Calculated properties

amorphous In-Ga-Zn oxide (In:Ga:Zn = 2:3:1), O atom (bonded to 1 In and 2 Ga; 1.75 Å from the defect) at interstitial H (charge -1; as a hydroxyl; nearest metals Ga at 2.3 Å, Ga at 2.3 Å, Ga at 2.7 Å, In at 2.8 Å and In at 2.9 Å) / r²SCAN (remark: such values missed their lab check; a learned potential made the glass; metals trap two of the electrons, and in HSE06 such forms are almost never as stable as charge +1) / quadrupole coupling C_Q of ¹⁷O: -4.60 MHz / field-gradient asymmetry η: 0.62
amorphous In-Ga oxide (In:Ga = 1:5), O atom (bonded to 2 In and 1 Ga; 3.55 Å from the defect) at interstitial H (charge +1; as a hydroxyl; nearest metals Ga at 2.4 Å, In at 2.6 Å, Ga at 2.7 Å, Ga at 2.9 Å and Ga at 3.0 Å) / LAK on r²SCAN geometries (remark: such values missed their lab check; a learned potential made the glass) / quadrupole coupling C_Q of ¹⁷O: 4.34 MHz
non-crystalline In-Ga oxide of metal composition In:Ga = 2:1, O atom (bonded to 1 In and 2 Ga at 1.80 to 2.16 Å), undefected host, quenched structure no. 5 / LAK on r²SCAN geometries (remark: such values missed their lab check; a learned potential made the glass) / quadrupole coupling C_Q of ¹⁷O: 4.82 MHz
non-crystalline Ga-Zn oxide of metal composition Ga:Zn = 5:1, O atom (bonded to 3 Ga at 1.84 to 2.03 Å) (the higher in coupling of 2 such), undefected host, quenched structure no. 4 / LAK on r²SCAN geometries (remark: such values missed their lab check; a learned potential made the glass) / quadrupole coupling C_Q of ¹⁷O: 5.07 MHz
amorphous multicomponent oxide with In, Ga and Zn cations in a mole ratio of 2:1:2, O atom (bonded to 2 In, 1 Ga and 1 Zn; to 2 In and 1 Ga without the defect; 2.48 Å from the defect) at an O vacancy holding two H (charge 0; as two H on metals; the missing O was bonded to 1 In, 1 Ga and 1 Zn; nearest metals Ga at 1.7 Å, Zn at 2.1 Å, In at 2.2 Å, Zn at 3.4 Å and Ga at 3.5 Å) / LAK on r²SCAN geometries (remark: such values missed their lab check; a learned potential made the glass) / quadrupole coupling C_Q of ¹⁷O: 2.79 MHz
amorphous Ga-Zn oxide (Ga:Zn = 2:1), O atom (bonded to 3 Ga at 1.84 to 1.93 Å) (the lower in coupling of 2 such), defect-free, quenched sample 5 / r²SCAN with semicore states (remark: such values missed their lab check; a learned potential made the glass) / quadrupole coupling C_Q of ¹⁷O: 5.33 MHz
amorphous InGaZnO$_{4}$ generated with a cooling rate of 3 K/ps, O atom (bonded to 1 In and 2 Ga; 2.62 Å from the defect) at an O vacancy with one H 2.9 Å away (charge -1; as H on metal; the missing O was bonded to 3 In; the metals nearest to the vacant site are In at 1.9 Å, In at 1.9 Å, In at 2.0 Å, Zn at 2.9 Å and Ga at 3.5 Å) / LAK on r²SCAN geometries (remark: such values missed their lab check; a learned potential made the glass; metals trap two of the electrons, and in HSE06 such forms are almost never as stable as charge +1; includes a lasting rearrangement of the glass) / quadrupole coupling C_Q of ¹⁷O: 4.86 MHz
amorphous-phase Ga$_{2}$O$_{3}$, O atom (bonded to 3 Ga; 3.38 Å from the defect) at interstitial H (charge -1; as H on metal; nearest metals Ga at 1.6 Å, Ga at 1.9 Å, Ga at 2.9 Å, Ga at 3.0 Å and Ga at 3.4 Å) / LAK on r²SCAN geometries (remark: such values missed their lab check; a learned potential made the glass; usually not the lowest form at this charge; includes a lasting rearrangement of the glass) / quadrupole coupling C_Q of ¹⁷O: 5.87 MHz
non-crystalline Ga-Zn oxide of metal composition Ga:Zn = 1:5, O atom (bonded to 1 Ga and 2 Zn; 3.01 Å from the defect) at interstitial H (charge -1; as H on metal; nearest metals Zn at 1.7 Å, Ga at 1.8 Å, Zn at 2.2 Å, Zn at 3.0 Å and Zn at 3.1 Å) / r²SCAN (remark: such values missed their lab check; a learned potential made the glass; usually not the lowest form at this charge; the sign means little, as η is near 1) / quadrupole coupling C_Q of ¹⁷O: 3.15 MHz / field-gradient asymmetry η: 0.91
non-crystalline In-Ga oxide of metal composition In:Ga = 3:1, O atom (bonded to 3 In at 2.08 to 2.16 Å), undefected host, quenched structure no. 7 / LAK on r²SCAN geometries (remark: such values missed their lab check; a learned potential made the glass) / quadrupole coupling C_Q of ¹⁷O: 4.22 MHz
amorphous In-Ga-Zn oxide (In:Ga:Zn = 3:1:1), O atom (bonded to 4 In; 3.26 Å from the defect) at an O vacancy holding two H (charge 0; as two H on metals; the missing O was bonded to 4 In; nearest metals In at 2.1 Å, In at 2.2 Å, In at 2.4 Å, In at 2.6 Å and In at 3.8 Å) / HSE06 on r²SCAN geometries (remark: such values missed their lab check; a learned potential made the glass; the structure isn't a minimum in HSE06) / quadrupole coupling C_Q of ¹⁷O: -1.99 MHz
non-crystalline Ga-Zn oxide of metal composition Ga:Zn = 1:1, O atom (bonded to 1 Ga and 2 Zn; 3.10 Å from the defect) at an O vacancy holding one H (charge -1; as H on metal; the missing O was bonded to 2 Ga and 1 Zn; nearest metals Ga at 1.7 Å, Ga at 2.0 Å, Zn at 2.2 Å, Ga at 3.6 Å and Ga at 3.6 Å) / r²SCAN (remark: such values missed their lab check; a learned potential made the glass; metals trap two of the electrons) / quadrupole coupling C_Q of ¹⁷O: 4.77 MHz / field-gradient asymmetry η: 0.45
amorphous multicomponent oxide with In, Ga and Zn cations in a mole ratio of 1:3:2, O atom (bonded to 2 Ga and 1 Zn at 1.87 to 1.96 Å), undefected host, quenched structure no. 6 / LAK on r²SCAN geometries (remark: such values missed their lab check; a learned potential made the glass) / quadrupole coupling C_Q of ¹⁷O: 4.23 MHz
amorphous multicomponent oxide with In, Ga and Zn cations in a mole ratio of 1:4:1, O atom (bonded to 3 Ga; 3.80 Å from the defect) at an O vacancy (charge 0; the missing O was bonded to 2 Ga; nearest metals Ga at 1.7 Å, Ga at 1.7 Å, Zn at 2.7 Å, Ga at 2.9 Å and Zn at 3.1 Å) / LAK on r²SCAN geometries (remark: such values missed their lab check; a learned potential made the glass) / quadrupole coupling C_Q of ¹⁷O: 4.66 MHz
non-crystalline In-Zn oxide of metal composition In:Zn = 1:2, O atom (bonded to 1 In and 3 Zn; to 1 In and 4 Zn without the defect; 3.54 Å from the defect) at an O vacancy holding one H (charge +1; as H on metal; the missing O was bonded to 4 Zn; nearest metals Zn at 1.9 Å, Zn at 1.9 Å, Zn at 2.4 Å, Zn at 3.1 Å and Zn at 3.2 Å) / HSE06 on r²SCAN geometries (remark: such values missed their lab check; a learned potential made the glass) / quadrupole coupling C_Q of ¹⁷O: -2.31 MHz
amorphous In-Ga-Zn oxide (In:Ga:Zn = 1:3:6), O atom (bonded to 4 Zn; 3.88 Å from the defect) at an O vacancy (charge +2; the missing O was bonded to 1 In, 1 Ga and 2 Zn; nearest metals Ga at 2.2 Å, Zn at 2.2 Å, Zn at 2.3 Å, In at 2.5 Å and Zn at 2.9 Å) / HSE06 on r²SCAN geometries (remark: such values missed their lab check; a learned potential made the glass) / quadrupole coupling C_Q of ¹⁷O: 1.61 MHz
amorphous In-Ga-Zn oxide (In:Ga:Zn = 4:1:1), O atom (bonded to 1 In, 1 Ga and 2 Zn; 2.56 Å from the defect) at an O vacancy holding two H (charge 0; as two H on metals; the missing O was bonded to 3 In and 1 Zn; nearest metals In at 2.2 Å, Zn at 2.2 Å, In at 2.3 Å, In at 2.5 Å and Ga at 3.2 Å) / HSE06 on r²SCAN geometries (remark: such values missed their lab check; a learned potential made the glass; the sign means little, as η is near 1) / quadrupole coupling C_Q of ¹⁷O: -2.51 MHz
non-crystalline In-Zn oxide of metal composition In:Zn = 1:5, O atom (bonded to 4 Zn at 1.97 to 2.04 Å), undefected host, quenched structure no. 4 / r²SCAN with semicore states (remark: such values missed their lab check; a learned potential made the glass) / quadrupole coupling C_Q of ¹⁷O: 3.29 MHz
non-crystalline In-Ga oxide of metal composition In:Ga = 1:1, O atom (bonded to 2 In and 2 Ga; 2.69 Å from the defect) at an O vacancy holding one H (charge -1; as H on metal; the missing O was bonded to 1 In and 3 Ga; nearest metals In at 1.5 Å, Ga at 1.7 Å, Ga at 2.1 Å, Ga at 2.7 Å and Ga at 3.0 Å) / HSE06 on r²SCAN geometries (remark: such values missed their lab check; a learned potential made the glass; metals trap two of the electrons, and in HSE06 such forms are almost never as stable as charge +1; includes a lasting rearrangement of the glass) / quadrupole coupling C_Q of ¹⁷O: -3.22 MHz
non-crystalline In-Zn oxide of metal composition In:Zn = 1:3, O atom (bonded to 1 In and 3 Zn; 3.90 Å from the defect) at an O vacancy holding two H (charge +2; as one H on metal and a hydroxyl; the missing O was bonded to 4 Zn; nearest metals Zn at 1.9 Å, Zn at 1.9 Å, Zn at 2.1 Å, Zn at 3.2 Å and Zn at 3.4 Å) / HSE06 on r²SCAN geometries (remark: such values missed their lab check; a learned potential made the glass) / quadrupole coupling C_Q of ¹⁷O: -1.79 MHz
amorphous In-Zn oxide (In:Zn = 2:1), O atom (bonded to 4 In; 3.98 Å from the defect) at an O vacancy (charge +2; the missing O was bonded to 3 In and 1 Zn; nearest metals Zn at 2.0 Å, In at 2.4 Å, In at 2.5 Å, In at 2.6 Å and In at 3.3 Å) / LAK on r²SCAN geometries (remark: such values missed their lab check; a learned potential made the glass) / quadrupole coupling C_Q of ¹⁷O: -1.70 MHz
amorphous multicomponent oxide with In, Ga and Zn cations in a mole ratio of 3:2:1, O atom (bonded to 1 In and 2 Ga; 3.23 Å from the defect) at an O vacancy holding one H (charge -1; as H on metal; the missing O was bonded to 2 In, 1 Ga and 1 Zn; nearest metals Ga at 2.1 Å, In at 2.1 Å, Zn at 2.5 Å, In at 2.5 Å and In at 3.6 Å) / r²SCAN (remark: such values missed their lab check; a learned potential made the glass; metals trap two of the electrons, and in HSE06 such forms are almost never as stable as charge +1; includes a lasting rearrangement of the glass; the sign means little, as η is near 1) / quadrupole coupling C_Q of ¹⁷O: 3.80 MHz / field-gradient asymmetry η: 0.90
amorphous In-Ga-Zn oxide (In:Ga:Zn = 1:1:2), O atom (bonded to 1 Ga and 3 Zn at 1.90 to 2.07 Å), defect-free, quenched sample 8 / r²SCAN with semicore states (remark: such values missed their lab check; a learned potential made the glass; the sign means little, as η is near 1) / quadrupole coupling C_Q of ¹⁷O: -3.43 MHz
amorphous In-Ga oxide (In:Ga = 1:2), O atom (bonded to 2 In and 1 Ga; 3.36 Å from the defect) at an O vacancy (charge 0; the missing O was bonded to 3 In and 1 Ga; nearest metals In at 1.7 Å, Ga at 2.1 Å, In at 2.3 Å, In at 2.4 Å and Ga at 3.0 Å) / LAK on r²SCAN geometries (remark: such values missed their lab check; a learned potential made the glass) / quadrupole coupling C_Q of ¹⁷O: 3.22 MHz